According to DFT-PBEsol, NiPtCu8 in P4/m (+0.8% biaxial strain in the (001) plane) (remark: without LO-TO splitting) has a highest optical phonon frequency at Γ of 256 cm-1.